{"formula": "α-cristobalite SiO2(101) with OSiMe3 and OH coverages of 2.4 and 2.4 nm⁻²", "case": "O atom (in C5H8O2; bonded to C, and to Si of the surface; accepting an H bond from O) of reacted acetylacetone (enol) (turned into C6H11O2 (with CH3 from the slab, on Si)), θ = 0.61 nm⁻²", "xc": "HSE06 ΔSCF on r2SCAN+rVV10 geometries", "remark": "its lab check passed, but had no case like this; one of several forms of this termination; other products may be lower", "core-level O 1s binding energy (from the vacuum level of the adsorbate-free surface, calibrated to one measured line) [eV]": 536.57, "core-level O 1s binding-energy shift (relative to the substrate's own line) [eV]": -0.66}
{"formula": "amorphous HfO2 with 6.7 OH groups/nm²", "case": "surface O atom (bonded to O and 2 Hf; 2.2 Å below the adsorbate-free surface's top heavy atom) beside reacted F2 (split into 2 × F (on Hf)), θ = 0.84 nm⁻²", "xc": "HSE06 ΔSCF on r2SCAN+rVV10 geometries", "remark": "its lab check passed, but had no case like this; one small patch, and a learned potential made the glass; other products may be lower; less sure, as electrons probably drifted into a level that the hole pulls down", "core-level O 1s binding energy (from the vacuum level of the adsorbate-free surface, calibrated to one measured line) [eV]": 537.47, "core-level O 1s binding-energy shift (relative to the substrate's own line) [eV]": 3.12}
{"formula": "Ir(111), with a quarter layer of O in fcc hollows (2×2)", "case": "surface O atom (bonded to Ir, and to Mo of the adsorbate; 0.8 Å above the adsorbate-free surface's top heavy atom) beside intact adsorbed MoO2Cl2, coverage 0.98 per nm²", "xc": "r2SCAN ΔSCF on r2SCAN+rVV10 geometries", "remark": "its lab check passed, but had no case like this; a bond of the surface opens", "core-level O 1s binding energy (from the Fermi level, calibrated to one measured line) [eV]": 529.78}
{"formula": "O(2×1)/Mo(110) with threefold-hollow adsorption at θ_O = 0.5", "case": "O atom (bonded to H and C; donating an H bond to O) of intact adsorbed acetic acid, θ = 0.89 nm⁻²", "xc": "RPBE ΔSCF on r2SCAN+rVV10 geometries", "core-level O 1s binding energy (from the Fermi level, calibrated to one measured line) [eV]": 533.36}
{"formula": "hydroxylated α-Al2O3(0001), with 15.3 bridging OH per nm²", "case": "O atom (in C10H14IrO4; bonded to C; accepting 2 H bonds from O) of the adsorbed product of the step O-H* + Ir(acac)3 → O-Ir(acac)2* + Hacac, coverage 0.73 per nm²", "xc": "PBEsol ΔSCF on r2SCAN+rVV10 geometries", "remark": "its lab check passed, but had no case like this; the product may have lower forms", "core-level O 1s binding energy (from the vacuum level of the adsorbate-free surface, calibrated to one measured line) [eV]": 534.89, "core-level O 1s binding-energy shift (relative to the substrate's own line) [eV]": 0.55}
{"formula": "bare monoclinic ZrO2(-111)", "case": "surface O atom (bonded to 3 Zr, and to Hf of the adsorbate; 0.2 Å below the adsorbate-free surface's top heavy atom) beside the adsorbed product of the step HfCl4 → HfCl3* + Cl*, coverage 0.75 per nm²", "xc": "PBEsol ΔSCF on r2SCAN+rVV10 geometries", "remark": "its lab check passed, but had no case like this; the product may have lower forms", "core-level O 1s binding energy (from the vacuum level of the adsorbate-free surface, calibrated to one measured line) [eV]": 535.87, "core-level O 1s binding-energy shift (relative to the substrate's own line) [eV]": 0.53}
{"formula": "uncovered (0001) face of cobalt", "case": "O atom (bonded to Mo, and to 3 Co of the surface) of intact adsorbed MoO2Cl2, θ = 1.19 nm⁻²", "xc": "r2SCAN ΔSCF on r2SCAN+rVV10 geometries", "remark": "its lab check passed, but had no case like this; partly dissociated, with a bond stretched by over 18%; at best metastable, as a reacted form is lower", "core-level O 1s binding energy (from the Fermi level, calibrated to one measured line) [eV]": 530.42}
{"formula": "amorphous HfO2 on monolayer MoS2", "case": "mean line of the regular O atoms inside the amorphous HfO2 in a stack", "xc": "r2SCAN ΔSCF on HSE06+D3(BJ) geometries", "remark": "one small model of the interface", "core-level O 1s binding energy (from the valence band maximum of monolayer MoS2, calibrated to one measured line) [eV]": 528.68}